Formula, Symmetry, System, Functional, Schottky barrier for electrons against GaN(10−10) by r2SCAN with HSE06's edges [eV], Schottky barrier for holes against GaN(10−10) by r2SCAN with HSE06's edges [eV]
Ni2BeZn, P4/mmm, partner: GaN(10-10), r²SCAN with HSE06's edges, 1.50, 1.70